Calculated properties

| Compound | Symmetry | Case | Functional | Result |
|---|---|---|---|---|
| Co₂ZrSi₂ | I4/mmm | -3% [100] uniaxial strain | mBEEF | mean atomic volume 12.8 Å³ per atom |
| Sb₄SeS₂ | R3̄m | - | r2SCAN+rVV10 | mean atomic volume 27.0 Å³ per atom |
| TlNaZn₃O₄ | Cm | - | MACE-MPA-0 (machine-learned potential) | G_Hill 26.75 GPa; modulus of elasticity (Hill average) 71.00 GPa; Hill-averaged Poisson ratio 0.327; longitudinal acoustic velocity (polycrystalline average) 4.119 km/s; isotropic aggregate VS 2.087 km/s; Debye temperature ΘD from the average sound velocity 284.7 K |
| In₂AgAu₃Sn₃ | P3m1 | shear strain of +2.25% between the [112̄0] and [0001] directions | r²SCAN | nearest-neighbor distance averaged over all atoms 2.806 angstrom; minimum distance from In to its nearest neighbors 2.762 angstrom; maximum distance from In to its first-shell neighbors 2.921 angstrom |
| Ti4Mo3 | C2/m | - | SevenNet-l3i5 (machine-learned potential) | mean atomic volume 16.0 Å³ per atom |
| In3GaN2As2 | Pmm2 | - | HSE06 | average DOS within approximately ±0.2 eV of the Fermi level 0.085 states/eV per atom |
| Ga₄AlN₂As₃ | R3m | under 15 GPa | MS-B86bl | average DOS within approximately ±0.2 eV of the Fermi level 0.082 states/eV per atom |
| Fe₅GaIn₂ | P4/mmm | under 15 GPa | GAM | average DOS within approximately ±0.4 eV of the Fermi level 0.836 states/eV per atom; spin polarization near the Fermi level -61.28 %; largest single-site spin moment (m_max) 2.900 Bohr magnetons |
| PdSBr | C2/m | +3% biaxial strain in the (001) plane | HSE12 | calculated E_gap 1.68 eV |
| PbHgS₂ | P3m1 | - | PBEsol | compression modulus 52 GPa |
| BaGa2B2S7 | R32 | - | r²SCAN | E_form -0.86 eV/atom |
| Y₂FeNiGe₄ | Amm2 | - | LDA | calculated E_gap 0.00 eV |